Compound	Space group	Method	per-atom electron population of the occupied O(2p) states	Band center ε_2p − E_F of occupied O states [eV]
RbTe2O6	No. 227	DFT-r2SCAN	4.8	-4.84